Crystal; Method; Remark; Energy change on moving the defect from bulk CuAl2 to the boundary (negative if energetically favourable) [eV]
diffusion of the Cu self-interstitial along the (112)[1-10] symmetric tilt grain boundary in θ-CuAl2; DFT (PBEsol); not checked against measurements; -1.24